According to DFT-LDA, S on the I site in H4IN (P4/nmm) (1 out of 8) has a calculated largest energy gap near the Fermi level of 2.640 eV and a calculated energy gap between occupied and unoccupied states of 0.663 eV.
According to DFT (PBEsol), a (100) slab of Rh2ScSi (I4/mmm) (8.2 Å thick film) has an E_surf of 1.77 J/m².
According to DFT (PBEsol), a (110) slab of AlCu2Pt (F-43m) (4.2 Å thick film) has a WF of 4.80 eV.
According to WC, a thin (11-20)-oriented layer of AsAuLa (≈9-Å-thick layer with the outermost Au substituted by Ni, indices in the ordered crystal's lattice basis) has a density of states within about 0.2 eV of the Fermi energy of 0.501 states/eV per atom.
According to DFT (PBEsol), a (100) slab of GaInSSe (Pmn21) (3.9 Å thick film) has an electron affinity of 4.50 eV.
At the PET-OMat-S (machine-learned potential) level, Ag on the Mo site in Mo2Si8TiW (P4/mmm) (1 out of 8) shows a substitution energy E_sub of 3.91 eV.
At the BEEF-vdW level, Zr on the Ta site in Mo2TaVW4 (P-4m2) (1 out of 4) shows a substitution energy E_sub of 0.65 eV.
At the DFT (PBEsol) level, a neutral Ti vacancy in TiTaGe (P31m) (27-atom cell, from the pure elements) shows a defect formation enthalpy ΔH_f of 1.39 eV.
At the DFT (PBEsol) level, Cu on the Pd site in GePd2Sc2 (C2/c) (1 out of 12) shows a substitution energy E_sub of 1.00 eV.
According to DFT (PBEsol), the neutral Zn self-interstitial in La2Ru2Zn (C2/m) (periodic cell with 30 atoms) has a density of states within about 0.4 eV of the Fermi energy of 0.691 states/eV per atom.
According to DFT (PBEsol), CsKNa10As4 (C2/m) has an enthalpy of mixing ΔH_mix from the Immm end members CsNa5As2 and KNa5As2 of 2.070 meV atom⁻¹.
At the DFT (PBEsol) level, a neutral La antisite on the Ir site (site 1 of 3) in CuIr3La4 (Pmm2) (32-atom cell, chemical potentials of the pure elements) shows a defect formation enthalpy ΔH_f of 1.14 eV.
According to DFT-LDA, CFe2LaSi2Y (Cm) (remark: doubtful: it includes the strain energy of another functional's geometry) has an enthalpy of formation of -0.70 eV atom⁻¹.
According to DFT (r2SCAN), a (11-20) slab of Ca2NCl (calcium nitride chloride) (P63/mmc) (5.4 Å thick film) has an ionisation energy of 2.95 eV.
At the rMS-RPBEl level, a neutral Bi antisite on the Ga site in BiGaSnTe (R3m) (28-atom cell, chemical potentials of the pure elements) (remark: doubtful: it includes the strain energy of another functional's geometry) shows a defect formation enthalpy ΔH_f of 0.86 eV.
At the hybrid DFT (HSE06) level, N substituting for O in a sheet of CrOCl (12.5% N) shows an electron affinity of 6.18 eV.